DFT results

1. bare Cu2O (111) substrate, surface Cu atom (bonded to 2 H and O, and to Si of the adsorbate; 0.3 Å below the adsorbate-free surface's top heavy atom) beside reacted SiH2(NEt2)2 (split into C8H21N2Si (on Cu and O) and H (on Cu)), adsorbed at a surface density of 0.81 × 10¹⁴ per cm²: r2SCAN ΔSCF on r2SCAN+rVV10 geometries (remark: its lab check passed, but had no case like this; another termination may be more stable; the surface is metastable, as it has a lower form; includes a rearrangement of the slab; other products may be lower; less sure for a transition metal in a compound) Cu 2p3/2 relative binding energy (substrate line set to zero) 0.71 eV, initial-state contribution to the Cu 2p3/2 core-level shift relative to the substrate peak 0.19 eV, final-state term of ΔEB(Cu 2p3/2) relative to the substrate peak 0.52 eV